{"formula": "trigonal Ga₃PAs₂", "sg": "#156", "case": "neutral vacancy on the P sublattice (VP), 24-atom cell, from the pure elements", "xc": "PBE+D3", "remark": "doubtful: it includes the strain energy of another functional's geometry", "defect formation enthalpy ΔHf [eV]": 2.92}
{"formula": "cubic In₄Sb₃As", "sg": "#215", "case": "neutral interstitial Cu (Cuᵢ), 32-atom cell, from the pure elements", "xc": "PET-OMAD-S (machine-learned potential)", "defect formation enthalpy ΔHf [eV]": 0.86}
{"formula": "trigonal ZrHfS₃Te", "sg": "#156", "case": "neutral vacancy on the S sublattice (VS) (site 2 of 3), 24-atom cell, from the pure elements", "xc": "PBE+D3(BJ)", "defect formation enthalpy ΔHf [eV]": 4.01}
{"formula": "rhombohedral Sc₃YO₆", "sg": "#146", "case": "neutral vacancy on the Sc sublattice (VSc) (site 3 of 3), 40-atom cell, from the pure elements", "xc": "PET-OMat-S (machine-learned potential)", "defect formation enthalpy ΔHf [eV]": 12.77}